First-principles data

Task: estimate the DFT-PBE result for Cu$_{2}$Co$_{15}$Th$_{2}$ [#166].
Answer: formation enthalpy -0.1 eV/atom

Q: What does r²SCAN+rVV10 give for As$_{4}$TeSe$_{2}$ [#8]?
A: The density is 5.53 g/cm³, the E$_{coh}$ is 2.90 eV/atom and the density of states at the Fermi level is 0.025 per eV per atom.

Task: estimate the DFT-HSE06 result for NiAuF6 [R-3].
Answer: computed smallest direct gap 2.41 eV and density 5.78 g/cm³

Task: estimate the DFT-r2SCAN result for NbNi$_{2}$LiO$_{6}$ [#146].
Answer: mean atomic volume 10 A^3/atom

Q: What does r²SCAN+D4 give for ordered NbTeI$_{0.5}$Cl$_{2.5}$ [#3]?
A: The density is 4.15 g/cm³ and the energy above the convex hull of competing phases is 33 meV per atom.

Q: What does LDA against the same mixture give for Pt$_{2}$W$_{3}$Ta$_{11}$Se$_{2}$ [#99] (compare: mixture)?
A: The formation energy with respect to competing phases (LDA) is 45 meV per atom.

Q: What does r²SCAN+U give for CoNiCs$_{2}$O$_{4}$ [#5]?
A: The mean atomic volume is 18 A^3/atom.

Q: What does r²SCAN+U give for NiTlCl$_{3}$ [#221]?
A: The formation enthalpy is -1.1 eV/atom.

Q: What does r²SCAN+D4 give for LaNb3O6 [Immm]?
A: The largest atomic magnetic moment is 0.26 μ_B, the μ_0M_s is 0.09 T, the abs(P(E$_{F}$)) is 84 % and the min(E$_{non}$-FM) − E$_{FM}$ is 15.8 meV per magnetic atom.

Task: estimate the r²SCAN+rVV10 result for CsRbKTe3 [Amm2].
Answer: mean atomic volume 47 A^3/atom

Task: estimate the DFT-r2SCAN result for CuCo$_{4}$Zr [#216].
Answer: largest atomic magnetic moment 1.72 μ_B, μ_0M_s 0.86 T, abs(P(E$_{F}$)) 58 % and min(E$_{non}$-FM) − E$_{FM}$ 71 meV per magnetic atom

Q: What does r²SCAN+rVV10 give for WRb$_{2}$NCl$_{5}$ [#139]?
A: The density is 3.71 g/cm³, the energy above the convex hull of competing phases is 2 meV per atom and the E$_{coh}$ is 3.97 eV/atom.